First-principles data

Compound & Space group & Case & Theory & Remark & Lowest plasmon resonance energy (max-conductivity or avg. polarization) [eV] \\
\hline
Zr2S3 & C2/m & - & r²SCAN, for the best-conducting or the mean polarisation & - & 20.14 \\
tetragonal BaNi2As2 & I4/mmm & - & r²SCAN, for the best-conducting or the mean polarisation & above a zero of ε1 at 1.68 eV that is too damped to count & 12.85 \\
BaCoH$_{8}$Mg$_{2}$ & P$\bar{3}$m1 & - & r²SCAN+rVV10, for the best-conducting or the mean polarisation & - & 1.65 \\
Te$_{5}$Th & Cmcm & - & r²SCAN+rVV10, for the best-conducting or the mean polarisation & - & 16.84 \\
Bi$_{2}$Li$_{2}$Mg & P$\bar{3}$m1 & - & r²SCAN+rVV10, for the best-conducting or the mean polarisation & - & 10.78 \\
InTe & Pm$\bar{3}$m & - & r²SCAN+rVV10, for the best-conducting or the mean polarisation & - & 14.13 \\
O$_{6}$Pb$_{2}$PdY & Cmmm & - & r²SCAN, for the best-conducting or the mean polarisation & - & 1.11 \\
AuBaCu & P6$_{3}$/mmc & wavelength: 633, thickness: 10 & r²SCAN, for the best-conducting or the mean polarisation & above a zero of ε1 at 1.27 eV that is too damped to count & 7.50 \\
NaAcSb2Te & P4/nmm & - & r²SCAN+rVV10, for the best-conducting or the mean polarisation & - & 14.35 \\
ordered CaMg$_{0.5}$Hg$_{0.5}$ & Fm$\bar{3}$m & wavelength: 555, thickness: 10 & PBEsol, for the best-conducting or the mean polarisation & - & 8.87 \\
CaGa & Pm$\bar{3}$m & - & r²SCAN, for the best-conducting or the mean polarisation & - & 11.32 \\
Pb$_{2}$Pd$_{3}$S$_{2}$ & R$\bar{3}$m & - & r²SCAN+rVV10, for the best-conducting or the mean polarisation & above a zero of ε1 at 0.38 eV that is too damped to count & 15.03 \\
PPdS & P2$_{1}$3 & - & r²SCAN, for the best-conducting or the mean polarisation & - & 20.84 \\
Mg2Tl & I41/amd & - & r²SCAN, for the best-conducting or the mean polarisation & - & 10.83 \\
CaGaN & P4/nmm & - & r²SCAN+rVV10, for the best-conducting or the mean polarisation & above a zero of ε1 at 2.26 eV that is too damped to count & 12.69 \\
BaIn$_{3}$Li & I$\bar{4}$m2 & - & r²SCAN, for the best-conducting or the mean polarisation & above a zero of ε1 at 1.28 eV that is too damped to count & 10.53 \\
AlGePt & F$\bar{4}$3m & wavelength: 633, thickness: 10 & PBEsol, for the best-conducting or the mean polarisation & - & 17.31 \\
Al$_{4}$AuPd & R$\bar{3}$m & - & r²SCAN, for the best-conducting or the mean polarisation & - & 2.56 \\
BaGaGe & P$\bar{6}$m2 & - & r²SCAN, for the best-conducting or the mean polarisation & - & 11.44 \\
Ba$_{2}$BiSn$_{4}$Tl & R$\bar{3}$m & - & r²SCAN+rVV10, for the best-conducting or the mean polarisation & - & 10.87 \\
ordered Mg$_{0.5}$Zn$_{0.5}$PtSn & I$\bar{4}$2d & - & r²SCAN+rVV10, for the best-conducting or the mean polarisation & - & 15.07 \\
Ga$_{5}$PdSr$_{3}$ & P$\bar{6}$2m & - & r²SCAN, for the best-conducting or the mean polarisation & - & 11.16 \\
Ca$_{3}$NPt & Cmcm & - & r²SCAN+rVV10, for the best-conducting or the mean polarisation & above a zero of ε1 at 1.88 eV that is too damped to count & 10.31 \\
BaRhSn$_{3}$ & I4mm & - & r²SCAN, for the best-conducting or the mean polarisation & - & 12.43 \\